Simulation summary

Compound, Case, Theory, Remark, Result
a-InZnO (In:Zn = 1:2), "O atom (bonded to 2 In and 2 Zn; 2.81 Å from the defect) at an O vacancy holding one H (charge +1; as H on metal; the missing O was bonded to 2 In and 2 Zn; nearest metals Zn at 1.9 Å, In at 2.0 Å, Zn at 2.3 Å, In at 2.4 Å and Zn at 3.3 Å)", r2SCAN meta-GGA, "such values missed their lab check; a learned potential made the glass; the sign means little, as η is near 1", electric quadrupole coupling constant C_Q of the O-17 nucleus -2.20 MHz; asymmetry parameter η of the electric field gradient tensor 0.90
amorphous In-Ga-Zn oxide (In:Ga:Zn = 2:1:3), "O atom (bonded to 1 In and 2 Zn; 3.39 Å from the defect) at interstitial H (charge +1; as a hydroxyl; nearest metals Ga at 2.2 Å, Zn at 2.4 Å, Zn at 2.6 Å, Ga at 2.9 Å and In at 2.9 Å)", r2SCAN meta-GGA, such values missed their lab check; a learned potential made the glass, electric quadrupole coupling constant C_Q of the O-17 nucleus 5.44 MHz; asymmetry parameter η of the electric field gradient tensor 0.52
amorphous 10:1:1 indium-gallium-zinc oxide, "O atom (bonded to 2 In and 1 Ga; 2.74 Å from the defect) at an O vacancy with one H 2.1 Å away (charge -1; as H on metal; the missing O was bonded to 3 In and 1 Zn; the metals nearest to the vacant site are In at 1.6 Å, In at 1.8 Å, Zn at 2.4 Å, In at 2.8 Å and In at 3.5 Å)", HSE06 on r2SCAN geometries, "such values missed their lab check; a learned potential made the glass; it may ionize in a larger cell; metals trap two of the electrons, and in HSE06 such forms are almost never as stable as charge +1", electric quadrupole coupling constant C_Q of the O-17 nucleus 3.85 MHz
a-InGaO (In:Ga = 2:1), "O atom (bonded to 3 In and 1 Ga; to 2 In and 1 Ga without the defect; 2.68 Å from the defect) at interstitial H (charge -1; as H on metal; nearest metals In at 1.7 Å, Ga at 2.6 Å, In at 2.8 Å, In at 3.0 Å and In at 3.4 Å)", HSE06 on r2SCAN geometries, such values missed their lab check; a learned potential made the glass; usually not the lowest form at this charge; includes a lasting rearrangement of the glass, electric quadrupole coupling constant C_Q of the O-17 nucleus 4.05 MHz
amorphous 2:3:1 indium-gallium-zinc oxide, "O atom (bonded to 3 In; 3.91 Å from the defect) at an O vacancy with one H 2.9 Å away (charge -1; as H on metal; the missing O was bonded to 2 In and 2 Ga; the metals nearest to the vacant site are Zn at 0.9 Å, In at 2.2 Å, In at 2.4 Å, Ga at 2.6 Å and Zn at 3.4 Å)", r2SCAN meta-GGA, "such values missed their lab check; a learned potential made the glass; metals trap two of the electrons, and in HSE06 such forms are almost never as stable as charge +1", electric quadrupole coupling constant C_Q of the O-17 nucleus 4.56 MHz; asymmetry parameter η of the electric field gradient tensor 0.54
a-GaZnO (Ga:Zn = 1:1), "O atom (bonded to 2 Ga and 1 Zn; 2.46 Å from the defect) at interstitial H (charge +1; as a hydroxyl; nearest metals Zn at 2.4 Å, Zn at 2.4 Å, Zn at 2.4 Å, Zn at 2.7 Å and Ga at 2.7 Å)", r2SCAN meta-GGA, such values missed their lab check; a learned potential made the glass, electric quadrupole coupling constant C_Q of the O-17 nucleus 5.07 MHz; asymmetry parameter η of the electric field gradient tensor 0.43
a-InGaO (In:Ga = 1:1), "O atom (bonded to 1 In and 2 Ga; 2.99 Å from the defect) at an O vacancy (charge 0; the missing O was bonded to 3 Ga; nearest metals Ga at 1.4 Å, Ga at 1.9 Å, Ga at 2.3 Å, In at 3.4 Å and Ga at 3.7 Å)", LAK on r2SCAN geometries, such values missed their lab check; a learned potential made the glass, electric quadrupole coupling constant C_Q of the O-17 nucleus 4.48 MHz
amorphous In-Zn oxide (In:Zn = 2:1), "O atom (bonded to 3 In and 1 Zn at 2.08 to 2.24 Å), defect-free, quenched sample 4", r2SCAN meta-GGA, such values missed their lab check; a learned potential made the glass, electric quadrupole coupling constant C_Q of the O-17 nucleus -3.28 MHz; asymmetry parameter η of the electric field gradient tensor 0.70